Calculated properties

Formula; Space group; System; Method; Remark; Result
pristine anatase TiO2(101); -; S atom (bonded to H and C, and to Ti of the surface) of intact adsorbed EtSH, coverage 0.86 per nm²; r²SCAN+rVV10; -; "sulfur–hydrogen bond length 1.35 Å; sulfur–carbon bond length 1.83 Å; bond length between adsorbate S and surface Ti 2.71 Å; perpendicular height above the outermost heavy atom of the adsorbate-free substrate 1.8 Å"
gaseous CoCl2(OH2); -; name: aquadichlorocobalt; binary-encounter-Bethe (BEB) theory on G0W0 levels//ωB97X-D3(BJ); not checked against measurements; "total electron-impact ionization cross section Q_ion(12 eV) 0.329 Å²; total electron-impact ionization cross section Q_ion(15 eV) 1.90 Å²; total electron-impact ionization cross section Q_ion(20 eV) 4.46 Å²; total electron-impact ionization cross section Q_ion(30 eV) 8.11 Å²; total electron-impact ionization cross section Q_ion(50 eV) 11.4 Å²; total electron-impact ionization cross section Q_ion(70 eV) 12.3 Å²"
rutile SnO2; #136; Hg_Sn defect, net spin 1 μB at charge +1 and 2 μB at charge 0; DFT-r2SCAN; "one charge would lose its carrier to a band; from an extrapolated curve; such values missed their lab check"; "E_rel (q = +1, from the q = 0 geometry) 0.64 eV; Huang–Rhys factor S for relaxation in charge state +1 from the geometry of charge state 0 13"
bare, unpassivated (-111) surface of the monoclinic polymorph of HfO2; -; "surface Hf atom (bonded to 6 O, and to O of the adsorbate; 1.4 Å below the adsorbate-free surface's top heavy atom) beside adsorbed atomic O, coverage 0.76 per nm²"; r²SCAN ΔSCF on r²SCAN+rVV10 geometries; "its lab check passed, but had no case like this; less sure for a transition metal in a compound"; "E_B(Hf 4f7/2) − E_B(substrate Hf 4f7/2) 0.29 eV; Hf 4f7/2 CLS in the initial-state approximation, relative to the substrate peak 0.16 eV; final-state component of the Hf 4f7/2 CLS (referenced to the substrate line) 0.13 eV"
a-InGaZnO (In:Ga:Zn = 2:1:1); -; "O atom (of a hydroxyl; neighbours In at 2.13 Å (which has 4 O), In at 2.39 Å (6 O), In at 2.57 Å (6 O); H at 0.968 Å; 0.97 Å from the defect) at interstitial H (charge +1; as a hydroxyl; nearest metals In at 2.6 Å, In at 2.8 Å, In at 2.8 Å, In at 3.0 Å and Ga at 3.1 Å)"; r²SCAN with a full core hole; "such values missed their lab check; a learned potential made the glass"; "shift in the O K-edge absorption threshold with respect to the same atom without the defect 1.99 eV; centre-of-gravity shift of the O K-edge absorption spectrum with respect to the same atom in the defect-free cell 0.71 eV"
a-InGaZnO (In:Ga:Zn = 3:1:1); -; "O atom (bonded to 3 In and 1 Zn; 3.68 Å from the defect) at interstitial H (charge +1; as a hydroxyl; nearest metals Ga at 2.4 Å, In at 2.6 Å, Ga at 2.6 Å, In at 2.9 Å and In at 2.9 Å)"; DFT-r2SCAN; "such values missed their lab check; a learned potential made the glass"; "nuclear quadrupole coupling constant C_Q of ¹⁷O 3.81 MHz; asymmetry parameter η of the electric field gradient tensor 0.15"
α-cristobalite SiO2(101) with 4.9 single silanols per nm²; -; "Cl atom (bonded to W; one of 3 alike) of intact adsorbed WCl5, coverage 0.61 per nm²"; HSE06 ΔSCF on r²SCAN+rVV10 geometries; "not checked against measurements; less sure, as electrons probably drifted into a level that the hole pulls down"; Cl 2p3/2 core-electron binding energy shift (ΔCEBE) relative to Cl bound to H in an isolated HCl molecule -2.76 eV
Ir(hfac)(CO)2 adsorbed on Ir(111) precovered with 23.0 B per nm²; -; 1.61 nm² cell, hfac: hexafluoroacetylacetonate; RPBE//rev-vdW-DF2; "the same calculation in rev-vdW-DF2 missed its lab check on clean surfaces; the surface itself rearranges; the layer rearranges into a higher form than its reference, and a lower one may exist; the layer has a lower arrangement that the search missed; the search may have missed a lower arrangement of the layer"; "adsorption energy, with more negative values meaning stronger binding -0.87 eV; weakening of adsorption relative to the clean surface (positive if weaker) -0.80 eV"
gas-phase ligand-exchange reaction GaH2F + SiH4 → GaH3 + SiH3F; -; -; transition-state theory with Eckart tunneling on CCSD(T)//ωB97X-D3(BJ); "not checked against measurements; its basis overbinds saddles with such heavy atoms, so the barrier is probably too low"; "log10(k_∞/cm³ molecule⁻¹ s⁻¹) at 100 °C -16.5; log10(k_∞/cm³ molecule⁻¹ s⁻¹) at 200 °C -15.7; log10(k_∞/cm³ molecule⁻¹ s⁻¹) at 300 °C -15.1; log10(k_∞/cm³ molecule⁻¹ s⁻¹) at 400 °C -14.7"
a-InGaZnO (In:Ga:Zn = 1:1:4); -; "O atom (neighbours Ga at 1.94 Å (which has 4 O), Zn at 1.97 Å (4 O), Zn at 2.06 Å (4 O), Zn at 2.13 Å (4 O); 2.93 Å from the defect) at an O vacancy holding one H (charge +1; as H on metal; the missing O was bonded to 1 Ga and 2 Zn; nearest metals Ga at 1.8 Å, Zn at 2.1 Å, Zn at 2.8 Å, Zn at 3.2 Å and Zn at 3.3 Å)"; DFT-r2SCAN; "not checked against measurements; a learned potential made the glass; without the cell's charged background, about 0.2 eV higher per unit of positive charge; with the core hole its sign may differ"; "ΔE_B(O 1s, initial state) with respect to the pristine-film O average 0.54 eV; O 1s binding energy shift without final-state effects, relative to the same atom in the absence of the defect 0.41 eV"
Σ3 (111)[1-10] symmetric tilt CSL boundary in CsCl-type RhAl with Al substituted by Cr; -; substituting on the most open Al site, one solute atom per 0.61 nm²; DFT-r2SCAN; not checked against measurements; solute segregation energy, referenced to a substitutional site in bulk RhAl (negative values favour segregation) 0.14 eV
zinc-blende GaAs; F-43m; As on Ga's site next to B on Ga's site, charge +1, spin 1/2, about Cs symmetry, nucleus: Ga with 4 As at 2.45 to 2.46 Å, 10.52 Å from the atom with the most spin; DFT-HSE06; -; "Voronoi spin population of the atom 0.009 electrons; site-projected net spin of s character (PAW sphere) 0.003 electrons; integrated p spin density inside the atomic PAW sphere 0.005 electrons"